DFT results

| compound | symmetry | case | functional | remark | result |
|---|---|---|---|---|---|
| zircon-type ZrSiO₄ | - | point defect Pt_Si, with the pure elements as reservoirs | HSE06 | a hybrid suits this metal reservoir poorly; not checked against measurements | formation energy with Fermi level at valence band top (charge -2) 17.98 eV; formation energy with Fermi level at valence band top (charge -3) 22.95 eV; formation energy with Fermi level at valence band top (charge -4) 27.94 eV |
| luzonite Ga3AlAs4 | P-43m | W on Al's site, an ordered alloy, in the growth that favours it most, with chemical potentials relative to the elements of 0 eV for W and -1.09 eV for Al | r²SCAN with HSE06 band edges | not converged with the cell's size; not checked against measurements | formation energy with Fermi level at valence band top (charge +2) 2.06 eV |
| tetragonal ordered AlSb₀.₅As₀.₅ | No. 115 | point defect Br_Sb, an ordered alloy, in the growth that favours it most, with chemical potentials relative to the elements of -1.66 eV for Br and -0.48 eV for Sb | r²SCAN+rVV10 with HSE06 band edges | not checked against measurements | formation energy with Fermi level at valence band top (charge +2) 0.42 eV; formation energy with Fermi level at valence band top (charge +1) 1.47 eV; formation energy with Fermi level at valence band top (charge 0) 2.05 eV; formation energy with Fermi level in mid gap 1.76 eV |
| rhombohedral BaTiO₃ | - | point defect Pt_Ba, in the growth that favours it most, with chemical potentials relative to the elements of 0 eV for Pt and -5.79 eV for Ba | r²SCAN with HSE06 band edges | not checked against measurements | formation energy with Fermi level at valence band top (charge +5) -3.37 eV; formation energy with Fermi level at valence band top (charge +2) -0.96 eV; formation energy with Fermi level at valence band top (charge +1) 0.60 eV; formation energy with Fermi level at valence band top (charge 0) 2.35 eV; formation energy with Fermi level in mid gap 2.35 eV |
| HfZrO4 | P21 | K on Hf's site, an ordered alloy, in the growth that favours it most, with chemical potentials relative to the elements of -2.19 eV for K and -9.21 eV for Hf | r²SCAN with HSE06 band edges + a polaron self-interaction correction | not checked against measurements | formation energy with Fermi level at valence band top (charge -2) 8.24 eV |
| rocksalt PbSe | No. 225 | point defect Ta_Pb, in the growth that favours it most, with chemical potentials relative to the elements of -0.4 eV for Ta and 0 eV for Pb | r²SCAN+rVV10 with HSE06 band edges + a hydrogenic model with r²SCAN's band mass | not checked against measurements | formation energy with Fermi level at valence band top (charge +2) 0.24 eV; formation energy with Fermi level at valence band top (charge +1) 0.96 eV; formation energy with Fermi level at valence band top (charge 0) 1.68 eV |
| Si2CN4 | Aea2 | Bi on C's site, with chemical potentials relative to the elements of 0 eV for Bi and 0 eV for C | r²SCAN with HSE06 band edges + a polaron self-interaction correction | the host itself is unstable; the chemical potentials are unsure; not converged with the cell's size; not checked against measurements | formation energy with Fermi level at valence band top (charge 0) 4.16 eV |
| cubic ordered AlSb₀.₁₂₅As₀.₈₇₅ | No. 216 | point defect C_As, an ordered alloy, on the 24g site with 4 Al neighbours at a mean 2.47 Å, in the growth that favours it most, with chemical potentials relative to the elements of 0 eV for C and -0.86 eV for As | r²SCAN with HSE06 band edges + a hydrogenic model with r²SCAN's band mass | not checked against measurements | formation energy with Fermi level at valence band top (charge 0) 2.00 eV |
| cubic ordered Ga₀.₇₅Al₀.₂₅P | No. 215 | point defect Gd_Ga, an ordered alloy, in the growth that favours it most, with chemical potentials relative to the elements of -3.63 eV for Gd and -0.99 eV for Ga | r²SCAN with HSE06 band edges | not converged with the cell's size; the defect may not keep this charge in a larger cell; the guest's 4f shell is frozen; not checked against measurements | formation energy with Fermi level at valence band top (charge +1) 3.03 eV; formation energy with Fermi level at valence band top (charge -1) 5.11 eV; formation energy with Fermi level at valence band top (charge -2) 7.90 eV |
| cubic ordered In₀.₇₅Al₀.₂₅As | No. 215 | point defect Bi_As, an ordered alloy, in the growth that favours it most, with chemical potentials relative to the elements of 0 eV for Bi and -0.64 eV for As | r²SCAN+rVV10 with HSE06 band edges | not converged with the cell's size; not checked against measurements | formation energy with Fermi level at valence band top (charge +1) 0.68 eV |
| cristobalite-like GeSe₂ | No. 122 | point defect Taᵢ, in the growth that favours it most, with chemical potentials relative to the elements of -1.97 eV for Ta | r²SCAN+rVV10 with HSE06 band edges | a lower state may be missing; not checked against measurements | formation energy with Fermi level at valence band top (charge +2) 1.24 eV; formation energy with Fermi level at valence band top (charge +1) 2.23 eV; formation energy with Fermi level at valence band top (charge 0) 3.42 eV; formation energy with Fermi level at valence band top (charge -1) 5.15 eV; formation energy with Fermi level at valence band top (charge -2) 6.82 eV; formation energy with Fermi level at valence band top (charge -3) 8.93 eV |
| rhombohedral LaAlO3 | R-3c | interstitial Ni, in the growth that favours it most, with chemical potentials relative to the elements of 0 eV for Ni | r²SCAN with HSE06 band edges | a lower state may be missing; the defect may not keep this charge in a larger cell; an unsure finite-size correction; not checked against measurements | formation energy with Fermi level at valence band top (charge +4) -1.11 eV |
| baddeleyite (ZrO₂) | - | point defect Re_Zr, in the growth that favours it most, with chemical potentials relative to the elements of 0 eV for Re and -6.31 eV for Zr | r²SCAN with HSE06 band edges | not checked against measurements | formation energy with Fermi level at valence band top (charge -3) 15.12 eV |
| rhombohedral YOF | - | point defect Pdᵢ, with the pure elements as reservoirs | HSE06 | a lower state may be missing; a hybrid suits this metal reservoir poorly; not checked against measurements | formation energy with Fermi level at valence band top (charge 0) 4.34 eV; formation energy with Fermi level at valence band top (charge -2) 15.79 eV |
| zincblende Ge₀.₅Si₀.₅ | No. 216 | point defect Li_Ge, with the pure elements as reservoirs | HSE06 | not converged with the cell's size; not checked against measurements | formation energy with Fermi level at valence band top (charge 0) 3.17 eV |
| orthorhombic Sb2Se3 | Pnma | W on Sb's site, on the 4c site with 5 Se neighbours at a mean 2.84 Å, in the growth that favours it most, with chemical potentials relative to the elements of -0.88 eV for W and 0 eV for Sb | r²SCAN+rVV10 with HSE06 band edges | the defect may not keep this charge in a larger cell; not checked against measurements | formation energy with Fermi level at valence band top (charge -3) 6.85 eV |
| wurtzite InN | P63mc | K on In's site, with chemical potentials relative to the elements of -1.32 eV for K and 0 eV for In | r²SCAN with HSE06 band edges | an unsure finite-size correction; a lower state may be missing; not converged with the cell's size; not checked against measurements | formation energy with Fermi level at valence band top (charge +4) 4.74 eV; formation energy with Fermi level at valence band top (charge +3) 4.64 eV |
| cubic ordered In₀.₂₅Al₀.₇₅As | No. 215 | point defect Ge_As, an ordered alloy, with the pure elements as reservoirs | HSE06 | not converged with the cell's size; not checked against measurements | formation energy with Fermi level at valence band top (charge +1) 2.12 eV |
| MgZnO2 | Pmc21 | Nb on Mg's site, an ordered alloy, in the growth that favours it most, with chemical potentials relative to the elements of -2.41 eV for Nb and -2.66 eV for Mg | r²SCAN with HSE06 band edges | the host itself is unstable; the chemical potentials are unsure; not checked against measurements | formation energy with Fermi level at valence band top (charge +1) -0.03 eV |
| rhombohedral Bi3 Sb1 Te6 | No. 166 | point defect Auᵢ, an ordered alloy, with chemical potentials relative to the elements of 0 eV for Au | r²SCAN+rVV10 with HSE06 band edges | a lower state may be missing; not checked against measurements | formation energy with Fermi level at valence band top (charge +1) 0.51 eV; formation energy with Fermi level at valence band top (charge -1) 1.86 eV; formation energy with Fermi level in mid gap 0.86 eV |
| cubic ordered Ga₀.₂₅Al₀.₇₅P | No. 215 | point defect Er_Ga, an ordered alloy, in the growth that favours it most, with chemical potentials relative to the elements of -2.61 eV for Er and 0 eV for Ga | r²SCAN with HSE06 band edges | the guest's 4f shell is frozen; not checked against measurements | formation energy with Fermi level at valence band top (charge 0) 2.10 eV; formation energy with Fermi level in mid gap 2.10 eV |
| tetragonal ordered Ga₀.₅Al₀.₅Sb | No. 115 | point defect Li_Al, an ordered alloy, in the growth that favours it most, with chemical potentials relative to the elements of -1.01 eV for Li and -0.48 eV for Al | r²SCAN+rVV10 with HSE06 band edges + a hydrogenic model with r²SCAN's band mass | not checked against measurements | formation energy with Fermi level at valence band top (charge 0) 2.22 eV; formation energy with Fermi level at valence band top (charge -1) 2.24 eV |
| tetragonal PbTiO₃ | - | point defect Ir_Pb, with the pure elements as reservoirs | HSE06 | a hybrid suits this metal reservoir poorly; not checked against measurements | formation energy with Fermi level at valence band top (charge -1) 4.61 eV |
| rhombohedral Bi2Se3 | R-3m | Ga on Bi's site, in the growth that favours it most, with chemical potentials relative to the elements of -1.24 eV for Ga and -0.6 eV for Bi | r²SCAN+rVV10 with HSE06 band edges | not checked against measurements | formation energy with Fermi level at valence band top (charge 0) 0.67 eV; formation energy with Fermi level at valence band top (charge -2) 2.93 eV; formation energy with Fermi level in mid gap 0.67 eV |